Computed values

The reaction Si-O + HCl → Si-Cl + H-O of one molecule with one Si-O bond in Al₂SiO₅ with an amorphous structure (at one 1.57 Å bond between the attacked Si (bonded to 4 O) and the leaving O (bonded to 1 Si and 1 Al, bond angle 134°), selected for its low transition state) was studied in r2SCAN on r2SCAN+rVV10 geometries (remark: the same calculation in r2SCAN+rVV10 missed its lab check on reaction energies; a learned potential made the glass; other bonds change too; the search is unsure in glasses with a metal; the attacked bond doesn't fully break; includes a lasting rearrangement of the glass), where its reaction energy (from the free gas and the empty glass, negative if favourable) equals 0.51 eV.

Within r2SCAN+rVV10//rev-vdW-DF2, the reaction Al(N(CH3)2)2(acac)* → Al(N(CH3)2)2* + acac* on Al-terminated NiAl(100) (acac: acetylacetonate) (remark: this method puts whole depositions too far uphill) is found to have a reaction energy (each species adsorbed separately) of -0.02 eV.

Within rev-vdW-DF2, CH₃C(CH₂)(CH₃)NH₂(a) → CH₃C(CH₂)₂NH₂(a) + H(a) on the Pt(111) facet (remark: not checked against measurements) is found to have a reaction energy (each species adsorbed separately) of -0.30 eV.

The reaction GaCl3(g) + H* → GaCl2* + HCl(g) (exchange with a surface group; the molecule's Cl atom bonds to the surface group's H atom, and the rest of the molecule stays on the surface) at a surface N atom on GaN(0001̄):H (H adatoms at 0.75 per surface atom, 1.05 nm² cell) was studied in RPBE//r2SCAN+rVV10 (remark: not checked against measurements), where its reaction energy (from the separated reactants to the separated products) equals 0.42 eV.